| Crystal | System | Theory | Remark | Core-level N 1s binding energy (from the vacuum level of the adsorbate-free surface, calibrated to one measured line) [eV] | Core-level N 1s binding-energy shift (relative to the substrate's own line) [eV] |
|---|---|---|---|---|---|
| β-Si3N4(0001) termination carrying 6.0 NH2 + 6.0 NH per nm² | surface N atom (bonded to H and Si, and to Sb of the adsorbate; accepting an H bond from N, donating an H bond to N; level with the adsorbate-free surface's top heavy atom) beside the adsorbed product of the step N-H* + Sb(OEt)3 → N-Sb(OEt)2* + EtOH, surface coverage 0.67 nm⁻² | PBEsol ΔSCF on r2SCAN+rVV10 geometries | its lab check passed, but had no case like this; the product may have lower forms; less sure, as electrons probably drifted into a level that the hole pulls down | 401.36 | 0.81 |